Calculated properties

TiV3O8 (space group P1) was studied in r2SCAN+U, where its average Bader volume of Ti equals 7.2 Å^3, its average Bader volume of V equals 7.1 Å^3 and its average Bader volume of O equals 13.6 Å^3. CuNbTi (space group P21/m, monoclinic) was studied in r2SCAN, where its partial DOS of Ti 3d states at EF per eV and Ti atom equals 1.00, its partial DOS of Nb 4d states at EF per eV and Nb atom equals 0.74 and its partial DOS of Cu 3d states at EF per eV and Cu atom equals 0.13. Within r2SCAN, NiIr5 (space group Pmmn) is found to have a calculated E_gap with SO coupling of 0.00 eV. Within r2SCAN, Ca2Cu2MnPd5 (space group P4/mbm, tetragonal) is found to have an absolute value of the nuclear quadrupole coupling constant of manganese of 37.4 MHz, a highest ν_NQR(Mn) of 11.2 MHz, a Vzz(Cu) of -6.17 ×10²¹ V/m², a quadrupole asymmetry parameter for copper of 0.33, an absolute value of the nuclear quadrupole coupling constant of copper of 32.8 MHz and a highest ν_NQR(Cu) of 16.7 MHz.